DFT results

| Formula | Case | Theory | Remark | Result |
|---|---|---|---|---|
| reaction Mo(PhEt)2* → Mo(cyclo[C(CHCH3)CHCHCHCHCH])(PhEt)* + H* on Mo(110) precovered with 9.1 H per nm² | 1.75 nm² cell, PhEt: ethylbenzene | harmonic transition-state theory on r2SCAN+rVV10//rev-vdW-DF2 | the same calculation in rev-vdW-DF2 missed its lab check on clean surfaces' barriers; may be too fast, as any rise to the separated fragments isn't counted | 200 °C forward rate constant, log10(k/s⁻¹) 11.2; 300 °C forward rate constant, log10(k/s⁻¹) 11.6; 400 °C forward rate constant, log10(k/s⁻¹) 11.9 |
| amorphous InGaZnO4 with a surface OH density of 6.9 nm⁻² | band of the C-C stretch of CH3 bonded to C (mixed with the O-C stretch of CH2 bonded to C and O; the higher in wavenumber of 2 such; one mode per cell) at the reacting site after the step O-H* + Si(OEt)4 → O-Si(OEt)3* + EtOH, in-plane cell area of 1.2 nm² | rev-vdW-DF2 | one small patch, and a learned potential made the glass; the product may have lower forms | ⟨d⟩ of the stretching bonds 1.520 Å |
| reaction Ir(cod)(Cp)* → Ir(cyclo[CCHCHCHCH])(cod)* + H* on Ir(211) precovered with 7.7 CO per nm² | 1.82 nm² cell, cod: 1,5-cyclooctadiene | optB88-vdW//rev-vdW-DF2 | the same calculation in rev-vdW-DF2 missed its lab check on clean surfaces' barriers; the saddle has no imaginary mode on a rigid slab; the barrier may be too low, as DFT didn't follow the whole path; any barrier to entering the layer is left out | E_TS relative to the gas-phase reactant -1.01 eV |
| Si(111), with one OH on each top Si atom | ordered monolayer of the aminosilane C12H29NSi (O-H* + R-SiMe2(NMe2) → O-SiMe2R* + HNMe2, R = octyl) | rev-vdW-DF2 | not checked against measurements; a small difference, which magnifies errors; at one density or more, includes a rearrangement of the surface | differential reaction energy per molecule from 2.61 to 3.13 molecules/nm² (negative = favorable) 0.9 eV |
| amorphous indium-gallium oxide (1:1 In:Ga) | O atom (bonded to 2 In and 1 Ga; 2.28 Å from the defect) at an O vacancy (charge +2; the missing O was bonded to 4 In; nearest metals In at 2.1 Å, In at 2.2 Å, In at 2.2 Å, In at 2.2 Å and Ga at 3.4 Å) | LAK on r2SCAN geometries | such values missed their lab check; a learned potential made the glass | nuclear quadrupole coupling constant C_Q of ¹⁷O 6.14 MHz |
| amorphous gallium-zinc oxide (1:5 Ga:Zn) | Zn atom (bonded to 4 O; 3.82 Å from the defect) at interstitial H (charge +1; as a hydroxyl; nearest metals Zn at 2.5 Å, Zn at 2.6 Å, Zn at 2.6 Å, Zn at 2.7 Å and Zn at 2.7 Å) | LAK on r2SCAN geometries | such values missed their lab check; a learned potential made the glass; includes a lasting rearrangement of the glass | ⁶⁷Zn NMR quadrupolar coupling parameter C_Q 24.4 MHz |
| CaF2 (111) | reaction Ca(OCH3)* + F* → Ca vacancy + CaF(OCH3)(g) at a top Ca atom (originally bonded to 7 F), surface area of 1.52 nm² per cell | HSE06-D3(BJ)//r2SCAN+rVV10 | not checked against measurements | desorption energy of the volatile etch product 6.38 eV |
| excess fluorine atom in a-Ta50N32O18 | in one cell, at the most stable site, with nearby atoms Ta 2.09, Ta 2.12, Ta 2.23, O 2.40 Å away, without zero-point energy | r2SCAN | not checked against measurements; a learned potential made the glass | incorporation energy per atom at the most stable site (F2 gas reference) -4.20 eV |